Simulation summary

Calculations on SrNbO3 (I4/mcm) with r²SCAN yield a bulk resistivity times mean free path along the axis where the product is largest of 14.9 ×10⁻¹⁶ Ω m².
With r²SCAN, we obtain for monoclinic NbMnP (P2_1/m) a bulk resistivity times mean free path along the axis where the product is largest of 39.7 ×10⁻¹⁶ Ω m² and a transport spin polarization of -10 %.
With r²SCAN, we obtain for Sc5Sn2As (I4/mcm) a bulk resistivity times mean free path along the axis where the product is largest of 33.1 ×10⁻¹⁶ Ω m² and a transport spin polarization of 17 %.
With r²SCAN, we obtain for orthorhombic LaPd2Bi (Pmmn) a bulk resistivity times mean free path along the axis where the product is largest of 75.2 ×10⁻¹⁶ Ω m².
Calculations on hexagonal LaPd2Al (P6_3/mmc) with r²SCAN yield a bulk resistivity times mean free path along the axis where the product is largest of 20.1 ×10⁻¹⁶ Ω m².
Calculations on orthorhombic LaYCoCu (Amm2) with r²SCAN yield a bulk resistivity times mean free path along the axis where the product is largest of 32.2 ×10⁻¹⁶ Ω m² and a transport spin polarization of 33 %.
With r²SCAN, we obtain for Zr3NbAl8 (R3m) a bulk resistivity times mean free path along the axis where the product is largest of 22.0 ×10⁻¹⁶ Ω m².
With r²SCAN, we obtain for tetragonal Mg2Pt5Cu (I4/mmm) a bulk resistivity times mean free path along the axis where the product is largest of 9.89 ×10⁻¹⁶ Ω m².
With r²SCAN, we obtain for orthorhombic TaNb6W5 (Immm) a bulk resistivity times mean free path along the axis where the product is largest of 7.81 ×10⁻¹⁶ Ω m².
With r²SCAN, we obtain for orthorhombic Sc6MgIn5 (Immm) a bulk resistivity times mean free path along the axis where the product is largest of 25.3 ×10⁻¹⁶ Ω m².
Calculations on tetragonal Hf2Zn2Al (P4/mbm) with r²SCAN yield a bulk resistivity times mean free path along the axis where the product is largest of 22.9 ×10⁻¹⁶ Ω m².
With r2SCAN+rVV10, we obtain for rhombohedral Sr2AgSi (R3m) a bulk resistivity times mean free path along the axis where the product is largest of 55.9 ×10⁻¹⁶ Ω m² and a transport spin polarization of -18 %.
Calculations on monoclinic HfZrTiNi4As4 (Pm) with r²SCAN yield a bulk resistivity times mean free path along the axis where the product is largest of 128 ×10⁻¹⁶ Ω m².
Calculations on hexagonal BaNiAl9 (P6_3/mmc) with r²SCAN yield a bulk resistivity times mean free path along the axis where the product is largest of 18.4 ×10⁻¹⁶ Ω m².
Calculations on tetragonal CaScZrIr2 (I-4m2) with r²SCAN yield a bulk resistivity times mean free path along the axis where the product is largest of 27.5 ×10⁻¹⁶ Ω m².
Calculations on monoclinic Nd2Re3B6 (C2/c) with r²SCAN yield a bulk resistivity times mean free path along the axis where the product is largest of 40.0 ×10⁻¹⁶ Ω m².
Calculations on Sr2Sn2Bi (P4/mbm) with r2SCAN+rVV10 yield a bulk resistivity times mean free path along the axis where the product is largest of 40.7 ×10⁻¹⁶ Ω m².
With r²SCAN, we obtain for orthorhombic Y5RuAu2 (Pbam) a bulk resistivity times mean free path along the axis where the product is largest of 40.4 ×10⁻¹⁶ Ω m².
With r²SCAN, we obtain for tetragonal Sr2Pd3ZnAs4 (P-4m2) a bulk resistivity times mean free path along the axis where the product is largest of 58.5 ×10⁻¹⁶ Ω m².
With r2SCAN+rVV10, we obtain for Ba2Eu2Sb2O (I4/mmm) a bulk resistivity times mean free path along the axis where the product is largest of 643 ×10⁻¹⁶ Ω m² and a transport spin polarization of -54 %.
With r²SCAN, we obtain for hexagonal Ni7P4 (P-6m2) a bulk resistivity times mean free path along the axis where the product is largest of 17.3 ×10⁻¹⁶ Ω m².
With r²SCAN, we obtain for Sc3Zn2Al (Cmmm) a bulk resistivity times mean free path along the axis where the product is largest of 19.6 ×10⁻¹⁶ Ω m².
With r2SCAN+rVV10, we obtain for Cu2Te2Se5 (C2/m) a bulk resistivity times mean free path along the axis where the product is largest of 218 ×10⁻¹⁶ Ω m².
With r²SCAN, we obtain for hexagonal Pd6Zn2P (P-62m) a bulk resistivity times mean free path along the axis where the product is largest of 16.3 ×10⁻¹⁶ Ω m².
Calculations on monoclinic Sr2CoScO6 (C2/m) with r2SCAN+U yield a bulk resistivity times mean free path along the axis where the product is largest of 59.7 ×10⁻¹⁶ Ω m² and a transport spin polarization of -100 %.
Calculations on monoclinic ZrNi4 (C2/m) with r²SCAN yield a bulk resistivity times mean free path along the axis where the product is largest of 15.9 ×10⁻¹⁶ Ω m² and a transport spin polarization of 9 %.
With r²SCAN, we obtain for tetragonal FePt2Cu (I4/mmm) a bulk resistivity times mean free path along the axis where the product is largest of 12.2 ×10⁻¹⁶ Ω m² and a transport spin polarization of 44 %.
Calculations on SrRu2Ge2 (I4/mmm) with r²SCAN yield a bulk resistivity times mean free path along the axis where the product is largest of 28.9 ×10⁻¹⁶ Ω m².
Calculations on orthorhombic Mn3Pt4Au (Pmmm) with r²SCAN yield a bulk resistivity times mean free path along the axis where the product is largest of 22.2 ×10⁻¹⁶ Ω m² and a transport spin polarization of 43 %.
With r2SCAN+rVV10, we obtain for La3ScSb5 (P63/mcm) a bulk resistivity times mean free path along the axis where the product is largest of 60.8 ×10⁻¹⁶ Ω m².
With r²SCAN, we obtain for orthorhombic YTh2P3 (Immm) a bulk resistivity times mean free path along the axis where the product is largest of 15.5 ×10⁻¹⁶ Ω m².
With r²SCAN, we obtain for SrPd6Bi4 (P-6m2) a bulk resistivity times mean free path along the axis where the product is largest of 20.1 ×10⁻¹⁶ Ω m².